First-principles data

[r²SCAN] YCd₄O(BO₃)₃ (space group Cm): ΔE_f = -2.2 eV atom⁻¹